Calculated properties

compound, space group, system, method, remark, result
monoclinic BeZn3SeTe3, Cm, -, SG4, -, atomic volume 24.9 A^3/atom
tetragonal CaNi2Ga2, I4/mmm, "neutral Ga-site vacancy, 25 atoms per supercell, pure elements as reference", r²SCAN, -, energy of formation 1.97 eV
Si13C, Imm2, "neutral Si interstitial, 28-atom cell", HSE, -, calculated E_LUMO − E_HOMO 0.000 eV
PdZn7, Fm-3m, "neutral O interstitial, 32-atom cell, Pd-rich", r²SCAN, -, energy of formation -1.27 eV
tetragonal Cs3Ag2Cl3IBr, I-4m2, -, LAK, doubtful: it includes the strain energy of another functional's geometry, mixing energy relative to Cs3Ag2Cl3Br2 and Cs3Ag2Cl3I2 in the I4/mmm structure -1.686 meV atom⁻¹
monoclinic SrCaHfBiO6, Cm, -, optPBE-vdW, "doubtful: the average over energy may be far from the value at the Fermi level itself, and can even change the other way", density of states N(E) averaged over approximately EF ± 0.4 eV 0.216 states/eV per atom
orthorhombic Au2ZnAl2, Pmmn, -, GGA-PBEsol, -, ΔEf -0.36 eV per atom
tetragonal NiFe(1 1 0), I4_1/amd, 9.9 Å slab, HSE, -, calculated energy band gap 0.00 eV
orthorhombic Ru5Pt3, Cmm2, -, GGA-PBEsol, -, density of states N(E) averaged over approximately EF ± 0.4 eV 1.187 states/eV per atom
Ba5Ca, Amm2, "(110) surface, 9.1 Å film", DFT-LDA, -, calculated energy band gap 0.00 eV
tetragonal CrIr5(1 1 0), P4/mmm, 3.8 Å slab, r²SCAN+rVV10, "doubtful: the cells may be in different spin or electronic states, so their differences needn't come from the stated change", workfunction 5.59 eV
trigonal praseodymium oxysulfide (Pr2O2S), P-3m1, -, LDA+U, -, calculated energy band gap 0.00 eV
InGa2P3, P3m1, "Cd substituting for Ga (site 3 of 4), 1 in 12", HSE, -, calculated largest eigenvalue gap in the neighborhood of the Fermi level 1.624 eV; calculated E_LUMO − E_HOMO 0.000 eV
rhombohedral TiTa2Ru4Al(11-20), R-3m, 4.3 Å slab, GGA-PBEsol, -, workfunction 4.58 eV
PdSnSe3, C2/m, "neutral Sn vacancy, 30-atom cell", DFT-LDA, "doubtful: the moment doesn't fit the electron count, so bands are partly filled on this k-mesh", net magnetic moment of the simulation cell (spin only) 0.986 Bohr magnetons; maximum local spin moment 0.187 Bohr magnetons
CsLi2Sb, Pmmn, "(100) surface, 4.8 Å film", r²SCAN, -, EA 1.51 eV
cubic Y2PdGa(1 1 0), Fm-3m, 12.4 Å slab, r²SCAN+D3(BJ)-ATM, -, E_surf 1.22 J/m2
trigonal HfZr2S4Se2, P-3m1, "substitutional As on the Se site, sublattice concentration 1/8", DFT-LDA, "doubtful: the moment doesn't fit the electron count, so bands are partly filled on this k-mesh", net magnetic moment of the simulation cell (spin only) 0.749 Bohr magnetons; maximum local spin moment 0.125 Bohr magnetons
monoclinic Ba8Au2P(1 0 0), C2/m, 13.2 Å slab, GGA-PBEsol, -, workfunction 2.43 eV
rhombohedral TiTaV2O6, R3, "neutral vanadium antisite on the Ti site, supercell size: 40 atoms", r²SCAN+rVV10, -, density of states N(E) averaged over approximately EF ± 0.4 eV 0.356 states/eV per atom; spin polarisation in the vicinity of the Fermi level 19.43 %; net magnetic moment of the simulation cell (spin only) 22.99 Bohr magnetons; maximum local spin moment 2.173 Bohr magnetons
monoclinic Mg2Ni3O8, C2/m, "substitutional S on the O site (next to 1 Mg and 2 Ni), sublattice concentration 1/16", PBEsol+DMFT, -, largest screened d-shell local moment in the paramagnetic phase 0.882 Bohr magnetons; largest instantaneous d-shell magnetic moment 1.339 Bohr magnetons
hexagonal Mg15Y, P-6m2, "substitutional Cd on the Mg site (site 1 of 5), sublattice concentration 1/45", SG4, -, density of states N(E) averaged over approximately EF ± 0.4 eV 0.477 states/eV per atom
Au2SnBi, P-6m2, "(11-20) surface, 8.9 Å film", MS-PBEl, -, workfunction 4.29 eV
hexagonal Sc3C2Sb, P6_3/mmc, -, HSEsol, -, density of states N(E) averaged over approximately EF ± 0.4 eV 0.425 states/eV per atom